According to PBEsol, the band of the O-H stretch of OH bonded to Hf (one mode per cell) at the reacting site after the step Hf-O-H* + TiCl4 → Hf-O-TiCl3* + HCl (earlier: HfCl4 binds at O-H and loses Cl as HCl, then H2O replaces the grafted group's Cl with OH, releasing HCl (three times)) on α-cristobalite SiO₂(101) slab bearing 4.9 single silanols (≡Si-OH) per square nanometer of surface (1.6 nm² surface cell) (remark: the product may have lower forms) has a ⟨d⟩ of the stretching bonds of 0.969 Å.